{"formula": "amorphous phase of In-Ga-Zn-O with 2:1:2 cation stoichiometry", "case": "In atom (bonded to 4 O; 3.83 Å from the defect) at an O vacancy holding one H (charge -1; as H on metal; the missing O was bonded to 1 In, 1 Ga and 1 Zn; nearest metals Ga at 1.8 Å, Zn at 1.9 Å, Zn at 2.5 Å, In at 2.7 Å and Ga at 3.6 Å)", "xc": "LAK on r2SCAN geometries", "remark": "such values missed their lab check, which had only other elements; a learned potential made the glass; it may ionize in a larger cell; metals trap two of the electrons, and in HSE06 such forms are almost never as stable as charge +1", "¹¹⁵In NMR quadrupolar coupling parameter C_Q [MHz]": 214}
{"formula": "amorphous In-Ga-Zn oxide (In:Ga:Zn = 2:3:1)", "case": "In atom (bonded to 5 O; to 6 O without the defect; 2.50 Å from the defect) at an O vacancy with one H 3.0 Å away (charge -1; as H on metal; the missing O was bonded to 2 Ga and 1 Zn; the metals nearest to the vacant site are Zn at 1.8 Å, In at 2.0 Å, In at 2.5 Å, Ga at 3.3 Å and Ga at 3.5 Å)", "xc": "HSE06 on r2SCAN geometries", "remark": "such values missed their lab check, which had only other elements; a learned potential made the glass; metals trap two of the electrons, and in HSE06 such forms are almost never as stable as charge +1; includes a lasting rearrangement of the glass", "¹¹⁵In NMR quadrupolar coupling parameter C_Q [MHz]": 217}
{"formula": "amorphous In-Ga-Zn oxide (In:Ga:Zn = 5:1:6)", "case": "In atom (bonded to 5 O and 1 H; to 6 O without the defect; 2.01 Å from the defect) at an O vacancy holding one H (charge +1; as H on metal; the missing O was bonded to 3 In; nearest metals In at 2.1 Å, In at 2.3 Å, In at 2.5 Å, Zn at 3.4 Å and In at 3.5 Å)", "xc": "LAK on r2SCAN geometries", "remark": "such values missed their lab check, which had only other elements; a learned potential made the glass", "¹¹⁵In NMR quadrupolar coupling parameter C_Q [MHz]": -304}
{"formula": "amorphous In-Zn mixed oxide with a molar In-to-Zn ratio of 1:2", "case": "In atom (neighbours O at 2.05, 2.13, 2.14, 2.17 and 2.26 Å; nearest metal Zn at 3.18 Å; 2.47 Å from the defect) at interstitial H (charge +1; as a hydroxyl; nearest metals In at 2.5 Å, In at 2.5 Å, In at 2.6 Å, In at 2.7 Å and In at 3.5 Å)", "xc": "DFT-r2SCAN", "remark": "such values missed their lab check, which had only other elements; a learned potential made the glass; includes a lasting rearrangement of the glass", "¹¹⁵In NMR quadrupolar coupling parameter C_Q [MHz]": 122, "electric field gradient asymmetry parameter": 0.76}
{"formula": "amorphous phase of In-Ga-Zn-O with 1:2:1 cation stoichiometry", "case": "In atom (bonded to 5 O; 2.95 Å from the defect) at interstitial H (charge +1; as a hydroxyl; nearest metals Ga at 2.3 Å, Ga at 2.4 Å, In at 2.8 Å, Ga at 2.9 Å and In at 3.0 Å)", "xc": "LAK on r2SCAN geometries", "remark": "such values missed their lab check, which had only other elements; a learned potential made the glass; includes a lasting rearrangement of the glass", "¹¹⁵In NMR quadrupolar coupling parameter C_Q [MHz]": -249}
{"formula": "amorphous In-Ga mixed oxide with a molar In-to-Ga ratio of 1:1", "case": "In atom (with a share of the trapped electrons; neighbours O at 2.13, 2.19 and 2.28 Å; nearest metal Ga at 3.42 Å; 2.4 Å from the defect) at interstitial H (charge -1; as a hydroxyl; nearest metals In at 2.4 Å, Ga at 2.4 Å, Ga at 2.5 Å, Ga at 2.8 Å and Ga at 3.1 Å)", "xc": "HSE06 on r2SCAN geometries", "remark": "such values missed their lab check, which had only other elements; a learned potential made the glass; it may ionize in a larger cell; metals trap two of the electrons, and in HSE06 such forms are almost never as stable as charge +1", "¹¹⁵In NMR quadrupolar coupling parameter C_Q [MHz]": -316, "electric field gradient asymmetry parameter": 0.21}
{"formula": "amorphous In-Ga mixed oxide with a molar In-to-Ga ratio of 3:1", "case": "In atom (bonded to 4 O and 1 H; to 5 O without the defect; 1.97 Å from the defect) at an O vacancy holding one H (charge +1; as H on metal; the missing O was bonded to 3 In and 1 Ga; nearest metals In at 2.1 Å, In at 2.1 Å, Ga at 2.4 Å, In at 2.6 Å and In at 3.6 Å)", "xc": "DFT-r2SCAN", "remark": "such values missed their lab check, which had only other elements; a learned potential made the glass", "¹¹⁵In NMR quadrupolar coupling parameter C_Q [MHz]": -201, "electric field gradient asymmetry parameter": 0.77}
{"formula": "amorphous In-Ga mixed oxide with a molar In-to-Ga ratio of 1:2", "case": "In atom (bonded to 6 O; to 5 O without the defect; 3.23 Å from the defect) at an O vacancy (charge +2; the missing O was bonded to 3 Ga; nearest metals Ga at 2.0 Å, Ga at 2.1 Å, Ga at 2.2 Å, In at 3.2 Å and Ga at 3.7 Å)", "xc": "HSE06 on r2SCAN geometries", "remark": "such values missed their lab check, which had only other elements; a learned potential made the glass; includes a lasting rearrangement of the glass; the sign means little, as η is near 1", "¹¹⁵In NMR quadrupolar coupling parameter C_Q [MHz]": -317}